Simulation summary

## CuAlS2 (space group P-42c), (102) face
r²SCAN results
remark: may be polar
surface energy per unit area: 0.75 J/m2

## CsIn2Sb2 (space group P-3m1), (0001) face
r2SCAN+rVV10 results
surface energy per unit area: 0.37 J/m2

## CuAg2Ge2Si3P6 (space group I-42m), (103) face
r²SCAN results
remark: perhaps lowered by a distortion
surface energy per unit area: 1.03 J/m2

## KLaCd2Te2S2 (space group P-3m1), (01-12) face
r2SCAN+rVV10 results
surface energy per unit area: 0.47 J/m2

## Cd2OSe (space group I-42d), (103) face
r²SCAN results
surface energy per unit area: 0.59 J/m2

## Lu7BiMo4O24 (space group P1), (1-10) face
r2SCAN+U results
surface energy per unit area: 0.87 J/m2

## Co4Cr2O9 (space group P-3c1), (0001) face
r²SCAN results
surface energy per unit area: 1.92 J/m2

## skutterudite Ge3Ir2Se3, (31-42) face
r²SCAN results
surface energy per unit area: 1.18 J/m2

## MgWMo2N6 (space group R3m), (11-20) face
r²SCAN results
surface energy per unit area: 3.46 J/m2

## Mn2Fe3Co4 (space group I4/mmm), (001) face
r²SCAN results
surface energy per unit area: 1.53 J/m2

## SiTeSe (space group I212121), (100) face
r2SCAN+rVV10 results
surface energy per unit area: 0.45 J/m2

## MgNiO3 (space group R-3), (10-14) face, nonmagnetic calculation
r2SCAN+rVV10 results
surface energy per unit area: 1.98 J/m2

## monoclinic tridymite (SiO2) (space group Cc), (001) face
r²SCAN results
remark: may be polar
surface energy per unit area: 1.94 J/m2
measured: SiO2 (amorphous): mean surface energy 0.27 J/m² (surface enthalpy)

## ScMgRuSb (space group F-43m), (310) surface
r²SCAN results
surface energy per unit area: 0.78 J/m2

## TaGeSi (space group I4mm), (101) face
r²SCAN results
surface energy per unit area: 1.95 J/m2

## WMoI4 (space group Cmc21), (201) face
r²SCAN results
remark: may be polar
surface energy per unit area: 0.15 J/m2

## Hf3Au4Sn4 (space group I-42m), (213) face
r²SCAN results
remark: may be polar
surface energy per unit area: 1.43 J/m2

## MoSi2 (space group Pnma), (100) face
r²SCAN results
surface energy per unit area: 2.49 J/m2

## CsCu2Br3 (space group Cmcm), (111) face
r2SCAN+rVV10 results
remark: perhaps lowered by a distortion
surface energy per unit area: 0.29 J/m2

## Nd3GeS2 (space group Immm), (105) face
r²SCAN results
surface energy per unit area: 0.79 J/m2

## Pd3Pt2In3 (space group Cmmm), (100) face
r²SCAN results
surface energy per unit area: 1.13 J/m2

## Cu14ZnSi4 (space group I-42d), (112) face
r²SCAN results
surface energy per unit area: 1.51 J/m2

## chalcopyrite BeCN2 (space group I-42d), (102) surface
r²SCAN results
surface energy per unit area: 2.03 J/m2

## HfZrOsPdSb2 (space group Pmm2), (001) face
r²SCAN results
remark: may be polar
surface energy per unit area: 1.55 J/m2

## HfGeBr3Cl3 (space group R3), (10-14) face
r²SCAN results
surface energy per unit area: 0.10 J/m2

## LiMnRu8 (space group P-6m2), (0001) face
r²SCAN results
surface energy per unit area: 1.01 J/m2

## Fe4Ni3 (space group P-1), (01-1) surface
r²SCAN results
surface energy per unit area: 2.45 J/m2

## LuPb3 (space group Pm-3m), (221) surface
r²SCAN results
surface energy per unit area: 0.42 J/m2

## antiperovskite Mg3PN, (110) face
r²SCAN results
remark: may be polar
surface energy per unit area: 2.38 J/m2

## Sn3Ta4O13 (space group R3), (10-14) face
r²SCAN results
surface energy per unit area: 0.98 J/m2

## CuAu-type InGaP2, (001) face
r²SCAN results
surface energy per unit area: 1.01 J/m2

## CaScAuB3C3Bi (space group R3), (10-17) face
r²SCAN results
surface energy per unit area: 1.12 J/m2